| Crystal | System | Theory | Remark | Hf 4f7/2 XPS shift due to initial-state effects, measured from the substrate's own peak [eV] |
|---|---|---|---|---|
| fluorinated monoclinic HfO2(-111), with 18.3 F per nm² | surface Hf atom (bonded to 4 F and 4 O; 2.2 Å below the adsorbate-free surface's top heavy atom) beside intact adsorbed SiH2(NHtBu)2, coverage 0.76 per nm² | r2SCAN ΔSCF on r2SCAN+rVV10 geometries | its lab check passed, but had no case like this; the surface is metastable, as it has a lower form; a bond of the surface opens; less sure for a transition metal in a compound | 0.67 |